Calculated properties

According to DFT (r2SCAN), orthorhombic NiO2Sb in No. 20 (spins antiparallel between neighbouring (100) planes) has a net moment of 0.00 μB per atom.
At the DFT (r2SCAN) level, cubic CuMn2Se4 in No. 227 (moments aligned ↑↑↓↓) (remark: doubtful) shows an energy relative to the parallel start of 73.38 meV per Mn atom.
At the mBJ level, Y2SiCrO8 in I-4 (remark: doubtful) shows a hole mass (harmonic mean over directions) of 5.057 m_e.
At the DFT (PBEsol) level, monoclinic BaNi2Sn2Sr in No. 8 (ε_biax = -0.75% in the (001) plane) shows a volume of 24.8 Å³ per atom.
According to PET-OMAD-S (machine-learned potential), sigma-Ta2Al in P42/mnm has a volume of 16.7 Å³ per atom.
According to SevenNet-l3i5 (machine-learned potential), rhombohedral Cd2MgSn2Te5 in No. 166 has a shear modulus (Hill average) of 14.49 GPa, a Young's modulus (Hill average) of 39.04 GPa, an elastic constant C11 of 63.67 GPa, an elastic constant C12 of 32.12 GPa, an elastic constant C13 of 32.12 GPa and an elastic constant C33 of 63.88 GPa.
At the DFT (r2SCAN) level, rhombohedral In4Ir2Mn in No. 166 (remark: not the ground state) shows a density of states within about 0.2 eV of the Fermi level of 0.336 states/eV per atom, a spin polarisation near the Fermi level of -24.65 %, a shear modulus (Hill average) of 36.07 GPa, a Young's modulus (Hill average) of 99.10 GPa, an elastic constant C11 of 190.5 GPa and an elastic constant C12 of 133.8 GPa.
At the WC level, Fe5Co6Ga in Cmmm (+1.5% shear strain between [001] and [010]) shows a density of states within about 0.4 eV of the Fermi level of 0.778 states/eV per atom, a spin polarisation near the Fermi level of -57.37 % and a largest spin moment on one atom of 2.740 μB.
At the DFT (r2SCAN) level, tetragonal Fr2H4Pt in No. 139 shows an elastic constant C33 of 27.10 GPa, an elastic constant C44 of 6.01 GPa, a Poisson's ratio (Hill average) of 0.341, a longitudinal speed of sound in a polycrystal of 1.813 km/s, a transverse speed of sound in a polycrystal of 0.890 km/s and an elastic Debye temperature of 101.1 K.
At the DFT (r2SCAN) level, tetragonal AsAu2Bi in No. 122 (at the lattice parameters of Tl2AsBi) shows a density of states within about 0.2 eV of the Fermi level of 0.845 states/eV per atom.
At the DFT (r2SCAN) level, tetragonal AsF5Fr2O in No. 107 (at p = 3 GPa) shows a volume of 19.4 Å³ per atom.
At the DFT (r2SCAN) level, tetragonal Bi2Cd2CsRb in No. 99 shows a bulk modulus of 17 GPa.
At the PET-OMat-S (machine-learned potential) level, hexagonal C2Cr2TiV in No. 194 (remark: without LO-TO splitting) shows a top optical phonon of 704 cm⁻¹.
At the DFT (PBEsol) level, trigonal CsF6GeNa in No. 149 shows a computed smallest direct gap of 6.027 eV.
At the BLYP level, cubic LiRhTaTl in No. 216 shows a mean electron mass of 2.84 electron masses.
At the DFT (LDA) level, rhombohedral Ge4SSe2Te in No. 160 (remark: doubtful: it relaxed to a cell whose proportions differ from the given one's by over 8%) shows a computed band gap of 0.24 eV.